DFT results

MgO [Fm-3m], Ga on Mg's site, charge +1 by r²SCAN → Ga self-force constant (same in all directions) 16.8 eV/Å²
α-Al2O3, Ga replacing Al, charge state -2, Ga relaxed off-center by PBEsol → minimum principal value of the onsite force-constant tensor Φ_ii of the gallium atom 4.6 eV/Å², Ga self-force constant in the principal direction of intermediate stiffness 11.7 eV/Å², maximum principal value of the onsite force-constant tensor Φ_ii of the gallium atom 11.7 eV/Å²
ZB GaAs by PBEsol → Ga self-force constant (same in all directions) 9.3 eV/Å²
beta-SiC, Ga replacing C, q = +2, 3 unpaired spins by PBEsol (remark: its small supercell probably lowers the symmetry; from a small supercell, whose images affect the defect strongly) → Ga self-force constant (same in all directions) 14.8 eV/Å²
wurtzite GaN [P63mc] by r²SCAN → minimum principal value of the onsite force-constant tensor Φ_ii of the gallium atom 18.7 eV/Å², Ga self-force constant in the principal direction of intermediate stiffness 19.2 eV/Å², maximum principal value of the onsite force-constant tensor Φ_ii of the gallium atom 19.2 eV/Å²
rutile GeO2 [P42/mnm], Ga on Ge's site, charge -1 by r²SCAN → minimum principal value of the onsite force-constant tensor Φ_ii of the gallium atom 16.6 eV/Å², Ga self-force constant in the principal direction of intermediate stiffness 17.1 eV/Å², maximum principal value of the onsite force-constant tensor Φ_ii of the gallium atom 29.1 eV/Å²
w-InN, Ga replacing In, charge-neutral by HSE06 → minimum principal value of the onsite force-constant tensor Φ_ii of the gallium atom 14.2 eV/Å², Ga self-force constant in the principal direction of intermediate stiffness 14.5 eV/Å², maximum principal value of the onsite force-constant tensor Φ_ii of the gallium atom 14.5 eV/Å²
zinc-blende GeSi [F-43m], Ga on Ge's site, ordered model, charge -1 by PBEsol → Ga self-force constant (same in all directions) 10.6 eV/Å²